DFT (r2SCAN) gives the (001) surface of Rh8Sn (space group I4/mmm) (3.8 Å film) a vacuum work function of 5.0 eV. r2SCAN+rVV10 predicts that Mn1 Rh3 Sc2 (100) (space group Cmmm, no. 65) (8.7 Å thin film) has a vacuum work function of 4.2 eV. hybrid DFT (HSE06) gives B substituting for C (site 3 of 5) in WTi2Si2C5 (space group R3m) (1 in 20) an energy of substitution of 1.9 eV. PET-OMat-S (machine-learned potential) predicts that Al3In2P3Sb2 (space group Imm2) has an E$_{f}$ of -0.3 eV/atom. vdW-DF3-opt1 predicts that the (10-10) surface of MgAu4CuAl2 (space group R-3m) (6.4 Å film) (remark: doubtful: the cells may differ in a second way, such as a distortion that only some of them made, so their differences needn't come from the stated change) has an average DOS within approximately ±0.2 eV of the Fermi level of 0.313 states/eV per atom. DFT-PBEsol predicts that Hf substituting for Ta (14-fold site) in Ta4Mo3 (space group I4/mmm) (1 in 20) has an energy of substitution of 0.5 eV. rev-vdW-DF2 predicts that F4 Fe3 Mn1 Se4 (space group P3m1, no. 156) has a volumetric mass density of 5.272 g/cm3, an average nearest-neighbor distance ⟨d$_{NN}$⟩ of 2.210 angstrom, a cell length a of 6.391 angstrom, a c of 5.470 angstrom, an average bond length from Mn to its 3 closest atoms of 2.072 angstrom and an average bond length from Fe to its 3 closest atoms of 2.155 angstrom. PET-OMat-S (machine-learned potential) predicts that Co1 Mo1 Ni2 Si5 (space group I$\bar{4}$m2, no. 119) has a bulk modulus B$_{0}$ of 166 GPa. HISS predicts that Al2 Fe3 Si1 (10$\bar{1}$0) (space group P6$_{3}$/mmc, no. 194) (4.1 Å thin film) has a net magnetization of 1.3 Bohr magnetons per atom. DFT (r2SCAN) gives Ni$_{\mathrm{Pd}}$ in Cu2 Hf2 Pd1 (space group P4/mbm, no. 127) (on 1 of 6 sublattice sites) an average DOS within approximately ±0.4 eV of the Fermi level of 0.717 states/eV per atom. DFT (r2SCAN) predicts that Mn8Co4Si3Ge (space group P-43m) (remark: doubtful) has a volumetric mass density of 7.549 g/cm3, an average nearest-neighbor distance ⟨d$_{NN}$⟩ of 2.444 angstrom, a cell length a of 5.678 angstrom, an average bond length from Ge to its 8 closest atoms of 2.486 angstrom and an average bond length from Si to its 8 closest atoms of 2.450 angstrom. vdW-DF-C09 gives Bi1 C1 Y3 (101) (space group P4/mbm, no. 127) (7.9 Å thin film) a vacuum work function of 2.2 eV. DFT (r2SCAN) predicts that Ni6 Pt1 Zn2 (100) (space group C2/m, no. 12) (15.1 Å thin film) has an average DOS within approximately ±0.2 eV of the Fermi level of 0.810 states/eV per atom, a spin polarization P close to the Fermi level of -49.78 % and a max. atomic spin moment m$_{s}$ of 0.949 μ_B. DFT-PBEsol predicts that the (11-20) surface of CrN (space group P63/mmc) (6.6 Å film) (remark: doubtful) has a vacuum work function of 4.4 eV. hybrid DFT (HSE06) gives a sheet of I6 In2 Zr1 (space group R$\bar{3}$, no. 148) (3L) an ionization potential of 5.9 eV. DFT (r2SCAN) predicts that neutral V$_{\mathrm{Ru}}$ (next to 6 Ru and 8 Ta) in Cu1 Ru4 Ta3 (space group Pmmm, no. 47) (calculated in a cell of 32 atoms) has an avg. 1NN radial relaxation around the defect (+ outward, − inward) of -0.028 angstrom and a greatest distance moved by any host atom of 0.083 angstrom. DFT (r2SCAN) predicts that I3 K2 Rb1 (100) (space group Immm, no. 71) (10.0 Å thin film) has an electron affinity χ of 1.4 eV. PET-OMat-S (machine-learned potential) gives Co1 Cu5 Sn6 (space group R$\bar{3}$, no. 148) a bulk modulus B$_{0}$ of 82 GPa. DFT (r2SCAN) predicts that Bi1 Cu1 O2 (space group Immm, no. 71) has a cell length a of 4.001 angstrom, a lattice constant b of 5.912 angstrom and a c of 11.15 angstrom. hybrid DFT (HSE06) gives Al3 Co1 Cu1 (11$\bar{2}$0) (space group R3m, no. 160) (4.1 Å thin film) a vacuum work function of 4.3 eV. hybrid DFT (HSE06) predicts that the (101) surface of MoPt3Cu2 (space group P4/mmm) (10.7 Å film) has an average DOS within approximately ±0.2 eV of the Fermi level of 0.417 states/eV per atom. HSEsol predicts that Ge$_{\mathrm{O}}$ (site 3 of 4) in Nb1 O5 V1 (space group Pnma, no. 62) (on 1 of 20 sublattice sites) (remark: doubtful: differences from other cells or methods may come from unequal k-meshes, smearings or other settings) has a max. atomic spin moment m$_{s}$ of 1.503 μ_B. vdW-DF-C09 gives Ir$_{\mathrm{Fe}}$ in Ba2 Fe1 O6 Ru1 (space group Fm$\bar{3}$m, no. 225) (on 1 of 4 sublattice sites) (remark: not the ground state; doubtful: it includes the strain energy of another functional's geometry) an energy of substitution of 1.9 eV. MS2 gives Hg1 Pb1 Te2 (space group P4/mmm, no. 123) a mean atomic volume of 30 Å3/atom.